{"formula": "a-InGaZnO4 (cooling rate 270 K/ps)", "case": "O atom (bonded to 4 In; to 3 In without the defect; 2.60 Å from the defect) at interstitial H (charge -1; as H on metal; nearest metals In at 1.8 Å, In at 1.9 Å, In at 2.6 Å, Zn at 3.2 Å and In at 3.6 Å)", "xc": "r2SCAN meta-GGA", "remark": "not checked against measurements; a learned potential made the glass; usually not the lowest form at this charge; without the cell's charged background, about 0.2 eV higher per unit of positive charge; with the core hole its sign may differ", "initial-state O 1s binding-energy shift (relative to its element's mean in the defect-free film) [eV]": 0.06, "initial-state O 1s binding-energy shift (relative to the same atom without the defect) [eV]": 0.09}